Task: estimate the hybrid DFT (HSE06) result for tetragonal PdNiGe in P4/nmm (+0.5% uniaxial strain along [001]).
Answer: average DOS within approximately ±0.2 eV of the Fermi level 0.133 states/eV per atom, strain energy 0.225 meV per atom and uniaxial stress (tension positive) 1.063 GPa